DFT results

RPA+ on r2SCAN's orbitals predicts that migration of the indium interstitial in wurtzite zinc oxide (q=+3) (remark: r2SCAN's barrier changed by +0.34 eV from the smaller supercell to the larger, so it may not be converged in the cell's size; this method missed its lab check) has a migration barrier in the (0 0 1) plane of 1.50 eV. RPA+ on r2SCAN's orbitals gives migration of the tin interstitial in ordered zincblende GeSi (q=0) (remark: r2SCAN's gap at that k-point is only 0.36 eV in one structure, and the RPA is unsure at small gaps) a three-dimensional diffusion barrier of 1.11 eV.